Computed values

formula & symmetry & system & functional & result \\
\hline
CuLi$_{2}$NaSe$_{4}$Ti & P-42m & (001) plane strained biaxially by -3% & PBE & cell parameter a 6.102 Å; c-axis lattice parameter 5.859 Å; ρ 3.533 g cm⁻³; mean NN distance 2.489 Å; smallest first-neighbour distance of lithium 2.578 Å; maximum distance from Li to its first-shell neighbors 2.578 Å \\
Fe$_{3}$Li$_{3}$O$_{8}$Te & R-3m & - & PBEsol & cell parameter a 6.042 Å; c-axis lattice parameter 14.66 Å; ρ 4.771 g cm⁻³; mean NN distance 2.026 Å; smallest first-neighbour distance of lithium 2.147 Å; maximum distance from Li to its first-shell neighbors 2.213 Å \\
MgCdTe2 & P3m1 & -1.5% biaxial strain in the (0001) plane & PBEsol & cell parameter a 4.507 Å; c-axis lattice parameter 7.558 Å; ρ 4.895 g cm⁻³; mean NN distance 2.780 Å; smallest first-neighbour distance of magnesium 2.767 Å; maximum distance from Mg to its first-shell neighbors 2.792 Å \\
As$_{2}$MnO$_{4}$ & P4$_{2}$/mbc & - & PBE+U & cell parameter a 8.758 Å; c-axis lattice parameter 5.865 Å \\